vdW-DF2 gives the (1 0 0) surface plane of tetragonal Ag8In [I4/mmm] (13.0 Å thin film) a work function of 4.3 eV. HSE12s predicts that the (10-10) surface of CaHgSn [P63mc] (16.6 Å film) (remark: doubtful) has a work function of 4.1 eV.